At the r2SCAN level, Pt3IrGe4 (space group P2_1/m) shows a magnetization M of 0.0 μ_B/atom.

According to r2SCAN+rVV10, Cs8Mg3Cd9Te4S12 (space group Pc) has a magnetization M of 0.0 μ_B/atom.

According to r2SCAN, Ru3W4Ta2Mg2 (space group I4/mmm) has a magnetization M of 0.0 μ_B/atom.

At the r2SCAN level, FeCeGe2 (space group P2_1/m) (remark: the magnetic order is undecided) shows a magnetization M of 0.7 μ_B/atom.

According to r2SCAN, HgPt8BaSi8 (space group P1) has a magnetization M of 0.0 μ_B/atom.

According to r2SCAN+rVV10, Na2O (space group Fm-3m) has a magnetization M of 0.0 μ_B/atom.

At the PBEsol level, La3NTe (space group Pnma) (remark: the magnetic order is undecided) shows a magnetization M of 0.1 μ_B/atom.

According to r2SCAN, NbHfBC (space group Cmcm) has a magnetization M of 0.0 μ_B/atom.

According to r2SCAN, GdHf3Ti8O23F (space group P1) (remark: the magnetic order is undecided) has a magnetization M of 0.2 μ_B/atom.

At the r2SCAN level, Co4Ca7Na5N12 (space group Pm) shows a magnetization M of 0.0 μ_B/atom.

According to r2SCAN, Zn9Ir26Nb9 (space group C2/m) has a magnetization M of 0.0 μ_B/atom.

At the r2SCAN level, Ti2Mg3C (space group P6_3/mmc) shows a magnetization M of 0.0 μ_B/atom.